amorphous Hf68Al17Y15 oxide | r²SCAN+rVV10 (remark: a learned potential made the glass) | density: 8.016 g/cm³ | Young's modulus: 152 GPa | mean coordination of the cations: 6.09 | mean bond length: 2.099 Å | formation energy: -3.68 eV/atom
a-Si<sub>0.62</sub>Al<sub>0.33</sub>Ti<sub>0.05</sub>O<sub>1.835</sub> | r2SCAN (remark: a learned potential made the glass) | formation energy: -2.963 eV/atom
a-Zr<sub>0.41</sub>Si<sub>0.28</sub>Hf<sub>0.23</sub>Y<sub>0.08</sub>O<sub>1.96</sub> | r2SCAN (remark: a learned potential made the glass) | static dielectric constant: 14.7
a-Si<sub>0.41</sub>Al<sub>0.33</sub>La<sub>0.26</sub>O<sub>1.705</sub> | HSE06 (remark: a learned potential made the glass) | calculated gap with tail states: 5.51 eV
amorphous Si36Na30B22Ba12 oxide | r2SCAN (remark: a learned potential made the glass) | static dielectric constant: 6.40
amorphous silicon aluminum barium oxynitride (Al/(Si+Al+Ba) = 0.1, Ba/(Si+Al+Ba) = 0.07, N/(N+O) = 0.65) | r²SCAN+rVV10 (remark: a learned potential made the glass) | density: 3.169 g/cm³ | Young's modulus: 170 GPa | mean coordination of the cations: 4.28 | mean bond length: 1.886 Å | formation energy: -1.73 eV/atom
amorphous Sb33Ge30S37 | r²SCAN with HSE06's shift (remark: a learned potential made the glass) | refractive index at 1550 nm: 4.018
a-Al<sub>0.5</sub>B<sub>0.45</sub>Zr<sub>0.05</sub>O<sub>1.525</sub> | r2SCAN (remark: a learned potential made the glass) | static dielectric constant: 6.51
a-Ge<sub>0.29</sub>Te<sub>0.47</sub>S<sub>0.24</sub> | r2SCAN (remark: a learned potential made the glass) | static dielectric constant: 18.8
amorphous In67Zn28Sn5 oxide | r²SCAN with HSE06's shift (remark: a learned potential made the glass) | refractive index at 633 nm: 2.172
a-Ge<sub>0.31</sub>Sb<sub>0.13</sub>Se<sub>0.56</sub> | r²SCAN+rVV10 (remark: a learned potential made the glass) | density: 4.759 g/cm³ | Young's modulus: 22.8 GPa | mean coordination: 2.76 | mean bond length: 2.492 Å | formation energy: -0.160 eV/atom
a-Si<sub>0.79</sub>Al<sub>0.21</sub>O<sub>1.9</sub> | r2SCAN (remark: a learned potential made the glass) | static dielectric constant: 4.25
a-Ga<sub>0.56</sub>In<sub>0.22</sub>Si<sub>0.12</sub>W<sub>0.1</sub>O<sub>1.71</sub> | r²SCAN with HSE06's shift (remark: a learned potential made the glass) | calculated Tauc gap: 4.07 eV | refractive index at 633 nm: 1.887
a-Sn<sub>0.39</sub>Al<sub>0.24</sub>In<sub>0.19</sub>Si<sub>0.18</sub>O<sub>1.785</sub> | r²SCAN+rVV10 (remark: a learned potential made the glass) | density: 5.126 g/cm³ | Young's modulus: 111 GPa | mean coordination of the cations: 5.15 | mean bond length: 1.963 Å | formation energy: -2.28 eV/atom
a-B<sub>0.51</sub>C<sub>0.49</sub> (mass density 1.772 g cm⁻³) | r²SCAN+rVV10 (remark: a learned potential made the glass) | Young's modulus: 168 GPa | mean coordination: 3.68 | mean bond length: 1.605 Å | formation energy: 0.413 eV/atom | pressure: -3.2 GPa
amorphous hafnium aluminum oxynitride (Al/(Hf+Al) = 0.06, N/(N+O) = 0.26) | r2SCAN (remark: a learned potential made the glass) | static dielectric constant: 21.0
amorphous silicon zirconium oxynitride (Zr/(Si+Zr) = 0.07, N/(N+O) = 0.82) | r²SCAN with HSE06's shift (remark: a learned potential made the glass) | calculated Tauc gap: 3.65 eV | refractive index at 633 nm: 2.029
amorphous Al50Zr50 oxide | r²SCAN+rVV10 (remark: a learned potential made the glass) | density: 4.539 g/cm³ | Young's modulus: 157 GPa | mean coordination of the cations: 5.65 | mean bond length: 2.010 Å | formation energy: -3.45 eV/atom
a-Zr<sub>0.68</sub>La<sub>0.32</sub>O<sub>1.84</sub> | r2SCAN (remark: a learned potential made the glass) | static dielectric constant: 24.1
amorphous Sn62Al38 oxide | r2SCAN (remark: a learned potential made the glass) | static dielectric constant: 12.8
Co<sub>0.73</sub>Zr<sub>0.15</sub>B<sub>0.12</sub> metallic glass | r2SCAN (remark: a learned potential made the glass) | density: 8.115 g/cm³ | mean coordination: 12.0 | mean bond length: 2.552 Å | formation energy: -0.0502 eV/atom
a-Ge<sub>0.28</sub>Si<sub>0.35</sub>Sb<sub>0.07</sub>Te<sub>0.3</sub> | r²SCAN with HSE06's shift (remark: a learned potential made the glass) | refractive index at 1550 nm: 4.209
a-Si<sub>0.65</sub>Mg<sub>0.28</sub>B<sub>0.07</sub>O<sub>1.685</sub> | r2SCAN (remark: a learned potential made the glass) | static dielectric constant: 5.30
a-Si<sub>0.71</sub>P<sub>0.23</sub>Al<sub>0.06</sub>O<sub>2.085</sub> | r2SCAN (remark: a learned potential made the glass) | static dielectric constant: 4.16